Calculated properties

When Sc<sub>2</sub>HfPt<sub>2</sub> (space group P4/mbm) is calculated with r2SCAN meta-GGA, the C<sub>abs</sub>/V of a small sphere in water (400–700 nm) is 19 μm²/μm³ and the C<sub>abs</sub>/V of a small sphere in water (700–1350 nm) is 4.3 μm²/μm³.
When Sr2GdTaO6 (space group C2/m) is calculated with r2SCAN meta-GGA, the heat of formation is -3.41 eV atom⁻¹.
We ran r2SCAN meta-GGA on NiPt<sub>3</sub> (space group I4/mmm) and found that its net spin moment is 0.52 μ_B/atom.
We ran r²SCAN+rVV10 on Nb<sub>3</sub>TeBr<sub>3</sub>Cl<sub>4</sub> (space group P3m1) and found that its number of electrons in occupied 4p states per Br atom is 5.3, its occupied Br 4p band centre relative to the VBM is -3.26 eV, its number of electrons in occupied 3p states per Cl atom is 5.3 and its occupied Cl 3p band centre relative to the VBM is -4.55 eV.
We ran r²SCAN+rVV10 on CaCuCrTe<sub>3</sub> (space group P2<sub>1</sub>/m) and found that its shear modulus of elasticity is 23.1 GPa, its Young's modulus is 59.6 GPa, its Poisson's ratio ν is 0.29, its theoretical density is 5.96 g/cm3, its bulk modulus B is 45.6 GPa and its universal anisotropy factor A<sub>U</sub> is 1.4.
We ran r2SCAN meta-GGA on CaAu2Ga2 (space group P4/nmm) and found that its ε<sub>2</sub> at 0.5 eV excluding the intraband (Drude) term is 110, its ε<sub>2</sub> at 0.75 eV excluding the intraband (Drude) term is 64, its ε<sub>2</sub> at 1 eV excluding the intraband (Drude) term is 33, its ε<sub>2</sub> at 1.25 eV excluding the intraband (Drude) term is 25, its ε<sub>2</sub> at 1.5 eV excluding the intraband (Drude) term is 18 and its ε<sub>2</sub> at 2 eV excluding the intraband (Drude) term is 18.
When Mg<sub>5</sub>Pd<sub>3</sub>Zn (space group P6<sub>3</sub>/mcm) is calculated with r2SCAN meta-GGA, the N(E<sub>F</sub>) is 0.38 per eV per atom.
When Mn2Fe7 (space group P-3m1) is calculated with r2SCAN meta-GGA, the saturation magnetization is 2.71 T and the Fermi-level spin polarization is -64 %.
We ran r2SCAN meta-GGA on CuZn2AlSe4 (space group I-42m) and found that its occupied Se 4p band centre relative to the VBM is -3.39 eV.
We ran r2SCAN meta-GGA on LaMgZn10 (space group Pmmm) and found that its lanthanum electric field gradient (V<sub>zz</sub>) is -2.13 ×10²¹ V/m², its EFG asymmetry parameter η at the La site is 0.23, its unsigned quadrupole coupling constant (QCC) of La is 10.6 MHz, its highest pure quadrupole resonance frequency of lanthanum is 2.27 MHz, its magnesium electric field gradient (V<sub>zz</sub>) is 1.20 ×10²¹ V/m² and its EFG asymmetry parameter η at the Mg site is 0.23.
When NpCuPO (space group P4/nmm) is calculated with r2SCAN meta-GGA, the mean net atomic charge of Np from Bader analysis is 2.12 e, the mean net atomic charge of Cu from Bader analysis is 0.23 e, the mean net atomic charge of P from Bader analysis is -1.08 e and the mean net atomic charge of O from Bader analysis is -1.27 e.
We ran HSE06 hybrid DFT on KBaI<sub>2</sub>Br (space group Cmcm) and found that its computed direct gap E<sub>g</sub>^dir is 4.62 eV, its computed E<sub>g</sub>^SOC is 4.25 eV and its computed minimum direct band gap with spin-orbit coupling is 4.49 eV.
We ran r²SCAN+U on Sr<sub>3</sub>FeTiO<sub>7</sub> (space group I4mm) and found that its ε<sub>2</sub> at 0.5 eV excluding the intraband (Drude) term is 1.9, its ε<sub>2</sub> at 0.75 eV excluding the intraband (Drude) term is 1.0, its ε<sub>2</sub> at 1 eV excluding the intraband (Drude) term is 0.92, its ε<sub>2</sub> at 1.25 eV excluding the intraband (Drude) term is 0.65, its ε<sub>2</sub> at 1.5 eV excluding the intraband (Drude) term is 1.4 and its ε<sub>2</sub> at 2 eV excluding the intraband (Drude) term is 1.4.
When Sc<sub>2</sub>RuAg (space group P4/mmm) is calculated with r2SCAN meta-GGA, the bare intraband plasma frequency ħω_p is 5.05 eV, the minimum principal-axis bare plasma energy ħω_p,min is 4.19 eV, the lowest plasmon excitation energy is 11.61 eV, the −Re(ε)/Im(ε) at a wavelength of 633 nm is 0.09, the solar absorptance at zero transmittance is 43 % and the visible light transmittance of a 10 nm film is 35 %.
We ran r2SCAN meta-GGA on Ti<sub>2</sub>CoIr<sub>2</sub>PdAl<sub>2</sub> (space group P-4m2) and found that its shortest Ti–Co bond length is 2.60 angstrom, its shortest Ti–Ir bond length is 2.60 angstrom, its shortest Co–Al bond length is 2.61 angstrom, its shortest Ir–Al bond length is 2.61 angstrom and its shortest Pd–Al bond length is 2.65 angstrom.
When SrLaTeSe (space group R3m) is calculated with r²SCAN+rVV10, the C<sub>abs</sub>/V of a small sphere in water (400–700 nm) is 8.0 μm²/μm³ and the C<sub>abs</sub>/V of a small sphere in water (700–1350 nm) is 23 μm²/μm³.
When BaScSe2 (space group R-3m) is calculated with r²SCAN+rVV10, the number of electrons in occupied 5p states per Ba atom is 6.0, the Ba 5p-band center vs. E<sub>F</sub> (occupied states) is -14.43 eV, the number of electrons in occupied 3d states per Sc atom is 1.8, the number of electrons in occupied 4p states per Se atom is 5.0 and the Se 4p-band center vs. E<sub>F</sub> (occupied states) is -4.32 eV.
We ran r2SCAN meta-GGA on Ir<sub>4</sub>SiP (space group P4/mmm) and found that its position of the reflectivity dip is 500 nm and its reflectance at the dip is 35 %.
When Sc4ZnGa3 (space group Pmm2) is calculated with r2SCAN meta-GGA, the number of electrons in occupied 3d states per Sc atom is 1.9, the Sc 3d-band center vs. E<sub>F</sub> (occupied states) is -1.44 eV, the number of electrons in occupied 3d states per Zn atom is 9.9, the Zn 3d-band center vs. E<sub>F</sub> (occupied states) is -7.31 eV, the number of electrons in occupied 4s states per Ga atom is 1.2 and the Ga 4s-band center vs. E<sub>F</sub> (occupied states) is -6.57 eV.
When YScIr<sub>2</sub>Ga<sub>4</sub> (space group Amm2) is calculated with r2SCAN meta-GGA, the bare intraband plasma frequency ħω_p is 4.69 eV, the minimum principal-axis bare plasma energy ħω_p,min is 4.27 eV, the lowest plasmon excitation energy is 16.18 eV, the −Re(ε)/Im(ε) at a wavelength of 633 nm is 0.20, the solar absorptance at zero transmittance is 42 % and the visible light transmittance of a 10 nm film is 31 %.
We ran r2SCAN meta-GGA on Ba2ZnGa3Ge4 (space group P-4m2) and found that its C<sub>abs</sub>/V of a small sphere in water (400–700 nm) is 11 μm²/μm³ and its C<sub>abs</sub>/V of a small sphere in water (700–1350 nm) is 4.9 μm²/μm³.
We ran r²SCAN+rVV10 shifted to the HSE06 gap on FrGdPo2 (space group R-3m) and found that its long-wavelength refractive index is 2.68, its ion-clamped dielectric constant is 7.18, its real refractive index (589 nm) is 3.27, its long-wavelength birefringence is 0.121, its optical anisotropy Δn (589 nm) is 0.281 and its lowest photon energy with direct absorption coefficient α<sub>dir</sub> ≥ 1 μm⁻¹ is 1.97 eV.
We ran r²SCAN+rVV10 shifted to the HSE06 gap on RbAc<sub>2</sub>PaS<sub>6</sub> (space group R3) and found that its n<sub>⊥c</sub> (λ = 589 nm) is 2.30 and its refractive index at 589 nm for light polarized along c is 2.28.
We ran HSE06 hybrid DFT on CuF<sub>3</sub> (copper(III) fluoride) (space group R-3c) and found that its computed direct gap E<sub>g</sub>^dir is 3.83 eV.
We ran r²SCAN shifted to the HSE06 gap on CaZrSi<sub>2</sub>O<sub>7</sub> (space group C2) and found that its long-wavelength refractive index is 1.74, its ion-clamped dielectric constant is 3.01, its real refractive index (589 nm) is 1.76, its long-wavelength birefringence is 0.046, its optical anisotropy Δn (589 nm) is 0.048 and its Abbe's number is 56. When it is measured, the refractive index is 1.736 (gittinsite, at 589 nm).
When NaLiB<sub>2</sub>N<sub>2</sub>H<sub>10</sub> (space group P-1) is calculated with r²SCAN+rVV10, the elastic stiffness constant C<sub>24</sub> is 3.3 GPa, the elastic stiffness constant C<sub>25</sub> is -2.0 GPa, the elastic stiffness constant C<sub>26</sub> is 2.1 GPa, the elastic stiffness constant C<sub>34</sub> is 5.8 GPa, the elastic stiffness constant C<sub>35</sub> is -2.9 GPa and the elastic stiffness constant C<sub>36</sub> is 2.2 GPa.
When Rb<sub>2</sub>B<sub>12</sub>H<sub>12</sub> (rubidium dodecahydro-closo-dodecaborate) (space group Fm-3) is calculated with r2SCAN meta-GGA, the electron band mass is 0.57 m_0.
When V<sub>12</sub>Zn<sub>3</sub>Si (space group Pmmm) is calculated with r2SCAN meta-GGA, the net spin moment is 0.00 μ_B/atom.
We ran r2SCAN meta-GGA on Pd<sub>2</sub>Pt<sub>6</sub>Cu (space group P-6m2) and found that its closest Pt–Pt contact distance is 2.62 angstrom, its shortest Pt–Cu bond length is 2.64 angstrom and its closest Pd–Pd contact distance is 2.72 angstrom.
We ran r2SCAN meta-GGA on Sc2Zr5In (space group Amm2) and found that its indium electric field gradient (V<sub>zz</sub>) is 1.61 ×10²¹ V/m², its EFG asymmetry parameter η at the In site is 0.24, its unsigned quadrupole coupling constant (QCC) of In is 30.1 MHz and its highest pure quadrupole resonance frequency of indium is 4.99 MHz.
We ran r²SCAN+U+rVV10 on CoTcO<sub>4</sub>Cl (space group P-1) and found that its net spin moment is 0.43 μ_B/atom.
When Y5In3Al (space group P63/mcm) is calculated with r2SCAN meta-GGA, the Y 4d PDOS at E<sub>F</sub> (states/eV/Y atom) is 0.75, the In 5s PDOS at E<sub>F</sub> (states/eV/In atom) is 0.018, the In 5p PDOS at E<sub>F</sub> (states/eV/In atom) is 0.32 and the Al 3p PDOS at E<sub>F</sub> (states/eV/Al atom) is 0.29.